DFT results

r2SCAN+rVV10 gives ordered BiSI0.5Cl0.5 (Pmm2) a calculated least direct gap of 1.70 eV and a calculated band gap with spin-orbit coupling of 0.73 eV.

HSE06 gives Ag6BrF7 (R3) a calculated least direct gap of 0.30 eV, a calculated band gap with spin-orbit coupling of 0.24 eV and a calculated least direct gap with spin-orbit coupling of 0.27 eV.

HSE06 gives Na3Y2RhO6 (C2/m) a calculated least direct gap of 3.76 eV and a calculated band gap with spin-orbit coupling of 3.70 eV.

HSE06 predicts that Li2AgBr2Cl (Cmc21) has a calculated least direct gap of 4.61 eV and a calculated band gap with spin-orbit coupling of 4.57 eV.

HSE06 gives C7H7CuINO (P212121) a calculated least direct gap of 1.49 eV, a calculated band gap with spin-orbit coupling of 1.43 eV and a calculated least direct gap with spin-orbit coupling of 1.43 eV.

HSE06 predicts that K2Ru(OH)6 (P-1) has a calculated least direct gap of 2.49 eV.

HSE06 gives C20H17F5N2O2 (P1) a calculated least direct gap of 5.34 eV and a calculated band gap with spin-orbit coupling of 5.32 eV.

GW (G0W0@r2SCAN) predicts that In2AlP3 (I-4m2) has a calculated least direct gap of 2.20 eV, a quasiparticle weight at valence top of 0.77, a quasiparticle weight at conduction bottom of 0.79, a calculated band gap with spin-orbit coupling of 2.18 eV and a calculated least direct gap with spin-orbit coupling of 2.18 eV.